Calculated properties

A pair made of the oxygen interstitial and the hydrogen interstitial (O$_{i}$–H$_{i}$) in beta-silicon nitride (charge +1, C1 symmetry, local vibrational mode: the 2nd highest of 2, a bend or wag of H across its bond to O) was studied in r2SCAN meta-GGA, where its harmonic wavenumber shift Δν on substituting ¹⁸O for ¹⁶O at the defect's oxygen site equals -5.3 cm⁻¹ and its change in harmonic vibrational frequency upon ¹⁵N labeling of one ¹⁴N located 1.49 Å from the O of the defect equals -2.3 cm⁻¹.
A Ga atom (neighbours O at 1.82, 1.83, 1.88 and 1.88 Å; nearest metal Ga at 3.01 Å; 4.22 Å from the defect) at an O vacancy (charge +1; the missing O was bonded to 2 Ga and 2 Zn; nearest metals Ga at 1.9 Å, Zn at 1.9 Å, Zn at 2.5 Å, Zn at 3.0 Å and Ga at 3.1 Å) in amorphous oxide of Ga and Zn in the atomic ratio 1:1 was studied in r2SCAN meta-GGA (remark: a learned potential made the glass; this form is never the stable one in HSE06), where its integrated s spin density within the atom's PAW sphere equals 0.005 electrons, its p-projected spin density integrated over the atomic PAW sphere equals 0.005 electrons and its atomic d spin population ρ$_d$ within the PAW radius equals 0.002 electrons.
Within r2SCAN meta-GGA, an N dangling bond (backed by two Si) near the interface of Si3N4 on Si(001) (4.1 Å into the amorphous Si3N4 from interface 2, total charge 0, reaction: N• + H2 → N-H + H) (remark: one path at one site in one model; the start was held apart, and is no minimum; the H2 is bound to the site; the released atom ends up bonded, not free; a doubtful saddle; no saddle lies above both ends; a carrier stays in the bands, so the reacting atoms have another charge; not checked against measurements) is found to have a ΔE‡ (forward) of 0.00 eV.
Within scalar-relativistic r2SCAN, an isolated pair of neutral P and Pd atoms (lowest electronic state found, head-on collision, by centre-of-mass energy) (remark: not checked against measurements) is found to have a distance of closest approach r$_0$ at E = 1000 eV of 0.541 Å and a distance of closest approach r$_0$ at E = 3000 eV of 0.3696 Å.
the gas-phase dissociative electron attachment e⁻ + Me2O → OCH3 + CH3⁻ (parent molecule: dimethyl ether) was studied in PBE0-D3(BJ)//ωB97X-D3(BJ) (remark: not checked against measurements), where its E$_{th}$ (thermochemical, 0 K) equals 3.43 eV.
Within LAK on r2SCAN geometries, an In atom (bonded to 5 O; 3.73 Å from the defect) at interstitial H (charge -1; as H on metal; nearest metals Ga at 1.6 Å, In at 2.6 Å, Zn at 2.7 Å, In at 3.4 Å and Ga at 3.6 Å) in low-density amorphous InGaZnO$_4$ (4.75 g/cm³) (remark: such values missed their lab check, which had only other elements; a learned potential made the glass; usually not the lowest form at this charge) is found to have a C_Q (e²qQ/h) of ¹¹⁵In of -158 MHz.
SiCl$_2$(ads) → SiCl(ads) + Cl(ads) on the Ni(111) surface was studied in optB88-vdW//rev-vdW-DF2 (remark: the same calculation in rev-vdW-DF2 missed its lab check), where its activation barrier relative to the adsorbed reactant equals 0.14 eV and its transition-state energy referenced to the vapour-phase reactant equals -2.66 eV.
Within RPBE//rev-vdW-DF2, the reaction Co(cyclo[CCHCHCHCH])* → Co* + cyclo[CCHCHCHCH]* on Co(0001) (remark: this method puts whole depositions too far uphill) is found to have a reaction energy with each species adsorbed separately of 0.57 eV.
gaseous IrCl(CO)2 was studied in ωB97M-V//PBE0-D3(BJ), where its ground-state spin multiplicity (2S+1) equals 1.
The reaction Cl* + H* → HCl(g) (recombinative desorption) at two bonded surface atoms (Ga-Cl and N-H) on otherwise clean GaN(10-10) (1.32 nm² cell) was studied in rev-vdW-DF2//r2SCAN+rVV10 (remark: not checked against measurements), where its E$_{rxn}$ to fully separated products equals 2.89 eV.
Within optB88-vdW//rev-vdW-DF2, the reaction Mo(CH2CHCH2)Cp(CO)2* → MoCp(CO)2* + CH2CHCH2* on Mo(110) precovered with 1.7 CH2CHCH2 per nm² (1.75 nm² cell) (remark: the same calculation in rev-vdW-DF2 missed its lab check on clean surfaces' barriers) is found to have a transition-state energy referenced to the vapour-phase reactant of -4.39 eV.
A Hf atom (in C12H29HfN3; bonded to 3 N, and to 2 O of the surface) of the adsorbed product of the step O-Hf(NEt2)3* + H → O-Hf(NEt2)2(NEtCHMe)* + H2 (earlier: Hf(NEt2)4 binds at O-H and loses NEt2 as HNEt2) on (101)-oriented α-cristobalite SiO$_2$ with a single-silanol surface concentration of 4.9 × 10¹⁴ cm⁻² (coverage 0.61 per nm²) was studied in r2SCAN ΔSCF on r2SCAN+rVV10 geometries (remark: its lab check passed, but had no case like this; its calibration, in a metal, may not carry over; the product may have lower forms; less sure for a transition metal in a compound), where its Hf 4f7/2 binding energy (referenced to the vacuum level of the adsorbate-free surface, calibrated to one measured line) equals 20.81 eV.
An N atom (bonded to 3 Si at 1.69 to 1.78 Å; 0.6 Å into the Si from the interface) in a stack of Si$_4$O$_5$N$_2$-on-silicon system with (001) substrate orientation was studied in r2SCAN ΔSCF on HSE06 geometries (remark: atoms' shifts narrowly missed their lab check; one small model of the interface; includes this model's interface dipole), where its ΔBE(N 1s) vs. the amorphous Si$_4$O$_5$N$_2$ interior mean equals -0.91 eV.
Within r2SCAN + SOC, Ca3Al2Ge2 [Immm] (r2SCAN structure, axes a < b < c) is found to have a Fermi velocity averaged over the Fermi surface of 5.33 ×10⁵ m/s.
The initial uptake of HfCl4 after the inhibitor isopropanol (100 Pa; a full layer wherever it stays) on bare W(110) versus amorphous SiO2 with 4.1 OH per nm² (precursor at 10 Pa) was studied in transition-state theory on r2SCAN+rVV10 (no better than guessing on published processes) (remark: this method missed its lab check on sticking probabilities; first steps on ideal surfaces, not a film's selectivity; one patch of a glass that a learned potential made; the slab has a lower form; this approach missed its lab check on selectivity; uptake on SiO2 is rough; uptake on W(110) is rough), where its log10 of the uptake rate ratio of W(110) to SiO$_2$ at 150 °C equals -10.0, its log10 of the uptake rate ratio of W(110) to SiO$_2$ at 250 °C equals -9.0 and its log10 of the uptake rate ratio of W(110) to SiO$_2$ at 350 °C equals -9.0.
Within HSE06 hybrid DFT, V_Si near the fully strained Si$_{0.5}$Ge$_{0.5}$/Si(001) heterointerface (4.9 Å into the Si0.5Ge0.5 from interface 1, at a site bonded to 2 Ge + 2 Si) (remark: one site in one model; this method missed its lab check) is found to have an ε$_{vert}$(-1→-2) − E$_{VBM}$(Si$_{0.5}$Ge$_{0.5}$) of 0.72 eV, an E$_{relax}$ after vertical transition (-1 → -2) of 0.12 eV, an ε$_{vert}$(-2→-1) − E$_{VBM}$(Si$_{0.5}$Ge$_{0.5}$) of 0.43 eV, an E$_{relax}$ after vertical transition (-2 → -1) of 0.17 eV and a mass-weighted displacement ΔQ between charge states -1 and -2 of 3.2 amu^½ Å.